Simulation summary

Compound; System; Theory; Remark; Result
amorphous oxide of Ga and Zn in the atomic ratio 2:1; "O atom (bonded to 2 Ga and 1 Zn; to 1 Ga and 2 Zn without the defect; 2.75 Å from the defect) at interstitial H (charge -1; as H on metal; nearest metals Zn at 1.6 Å, Zn at 1.7 Å, Zn at 2.4 Å, Zn at 2.8 Å and Ga at 3.5 Å)"; r²SCAN; "such values missed their lab check; a learned potential made the glass; usually not the lowest form at this charge; includes a lasting rearrangement of the glass"; "¹⁷O quadrupole coupling C_Q (eQV_zz/h) 4.75 MHz; η (EFG) 0.60"
reduced-density amorphous InGaZnO4 (ρ = 5.53 g cm⁻³); "O atom (bonded to 2 Ga and 1 Zn; 3.71 Å from the defect) at interstitial H (charge +1; as a hydroxyl; nearest metals In at 2.5 Å, Zn at 2.6 Å, In at 2.6 Å, Zn at 2.7 Å and Ga at 2.9 Å)"; LAK on r2SCAN geometries; "such values missed their lab check; a learned potential made the glass; includes a lasting rearrangement of the glass"; ¹⁷O quadrupole coupling C_Q (eQV_zz/h) 4.63 MHz
amorphous phase of In-Ga-Zn-O with 3:1:1 cation stoichiometry; "O atom (bonded to 3 In and 1 Zn; 2.72 Å from the defect) at an O vacancy holding one H (charge +1; as H on metal; the missing O was bonded to 3 In and 1 Ga; nearest metals Ga at 1.7 Å, In at 2.3 Å, In at 2.6 Å, In at 2.7 Å and In at 3.3 Å)"; LAK on r2SCAN geometries; "such values missed their lab check; a learned potential made the glass"; ¹⁷O quadrupole coupling C_Q (eQV_zz/h) -3.54 MHz
amorphous In-Ga-Zn oxide (In:Ga:Zn = 3:2:1); "O atom (bonded to 1 In and 2 Ga; to 2 In and 2 Ga without the defect; 3.69 Å from the defect) at an O vacancy (charge 0; the missing O was bonded to 2 In and 1 Ga; nearest metals In at 1.7 Å, In at 1.8 Å, Ga at 2.4 Å, In at 3.0 Å and Ga at 3.4 Å)"; r²SCAN; "such values missed their lab check; a learned potential made the glass"; "¹⁷O quadrupole coupling C_Q (eQV_zz/h) 4.68 MHz; η (EFG) 0.31"
amorphous phase of In-Ga-Zn-O with 1:2:1 cation stoichiometry; "O atom (bonded to 1 In and 2 Zn; 3.29 Å from the defect) at an O vacancy (charge +2; the missing O was bonded to 2 Ga and 1 Zn; nearest metals Zn at 2.1 Å, Ga at 2.7 Å, Ga at 2.9 Å, Ga at 3.3 Å and Ga at 3.3 Å)"; LAK on r2SCAN geometries; "such values missed their lab check; a learned potential made the glass; includes a lasting rearrangement of the glass"; ¹⁷O quadrupole coupling C_Q (eQV_zz/h) 4.51 MHz
amorphous oxide of In and Ga in the atomic ratio 1:2; "O atom (bonded to 2 In and 2 Ga; 3.70 Å from the defect) at an O vacancy (charge +2; the missing O was bonded to 1 In and 2 Ga; nearest metals Ga at 2.1 Å, In at 2.1 Å, Ga at 2.2 Å, Ga at 2.6 Å and Ga at 3.4 Å)"; HSE06 on r2SCAN geometries; "such values missed their lab check; a learned potential made the glass; includes a lasting rearrangement of the glass; the sign means little, as η is near 1"; ¹⁷O quadrupole coupling C_Q (eQV_zz/h) -1.55 MHz
In2O3 (amorphous); "O atom (bonded to 4 In; 2.72 Å from the defect) at an O vacancy (charge +2; the missing O was bonded to 4 In; nearest metals In at 2.1 Å, In at 2.2 Å, In at 2.9 Å, In at 3.0 Å and In at 3.9 Å)"; r²SCAN; "such values missed their lab check; a learned potential made the glass"; "¹⁷O quadrupole coupling C_Q (eQV_zz/h) 1.27 MHz; η (EFG) 0.65"
amorphous phase of In-Ga-Zn-O with 1:3:6 cation stoichiometry; "O atom (neighbours Ga at 1.82 Å (which has 4 O), Ga at 1.88 Å (3 O), Zn at 1.94 Å (4 O); 2.79 Å from the defect) at an O vacancy holding one H (charge +1; as H on metal; the missing O was bonded to 2 Ga and 2 Zn; nearest metals Ga at 1.8 Å, Ga at 2.3 Å, Zn at 2.3 Å, Zn at 2.5 Å and Zn at 3.2 Å)"; HSE06 on r2SCAN geometries; "such values missed their lab check; a learned potential made the glass"; "¹⁷O quadrupole coupling C_Q (eQV_zz/h) 5.45 MHz; η (EFG) 0.61"
amorphous In-Zn oxide (In:Zn = 2:1); O atom (bonded to 2 In and 1 Zn at 1.89 to 2.09 Å), defect-free, quenched sample 2; HSE06 on r2SCAN geometries; "such values missed their lab check; a learned potential made the glass"; ¹⁷O quadrupole coupling C_Q (eQV_zz/h) 5.45 MHz
amorphous In-Ga oxide (In:Ga = 1:1); "O atom (neighbours In at 2.19 Å (which has 4 O), In at 2.20 Å (5 O), In at 2.21 Å (6 O), In at 2.24 Å (5 O); 2.76 Å from the defect) at an O vacancy (charge 0; the missing O was bonded to 2 In and 1 Ga; nearest metals Ga at 1.7 Å, In at 1.9 Å, In at 2.0 Å, Ga at 3.7 Å and In at 3.7 Å)"; r²SCAN; "such values missed their lab check; a learned potential made the glass; the structure isn't a minimum in HSE06"; "¹⁷O quadrupole coupling C_Q (eQV_zz/h) 1.73 MHz; η (EFG) 0.28"
amorphous oxide of Ga and Zn in the atomic ratio 1:1; "O atom (bonded to 2 Ga and 2 Zn; 2.83 Å from the defect) at an O vacancy (charge 0; the missing O was bonded to 1 Ga and 3 Zn; nearest metals Ga at 1.6 Å, Zn at 1.8 Å, Zn at 2.5 Å, Zn at 2.7 Å and Ga at 3.6 Å)"; LAK on r2SCAN geometries; "such values missed their lab check; a learned potential made the glass"; ¹⁷O quadrupole coupling C_Q (eQV_zz/h) 3.37 MHz
amorphous phase of In-Ga-Zn-O with 1:1:2 cation stoichiometry; "O atom (of a hydroxyl; neighbours Ga at 1.87 Å (which has 4 O), Zn at 1.93 Å (4 O); H at 1.012 Å; 1.01 Å from the defect) at interstitial H (charge +1; as a hydroxyl; nearest metals Zn at 2.3 Å, Ga at 2.4 Å, Ga at 2.7 Å, Zn at 2.9 Å and Zn at 3.1 Å)"; HSE06 on r2SCAN geometries; "such values missed their lab check; a learned potential made the glass; includes a lasting rearrangement of the glass; the sign means little, as η is near 1"; "¹⁷O quadrupole coupling C_Q (eQV_zz/h) 4.91 MHz; η (EFG) 0.81"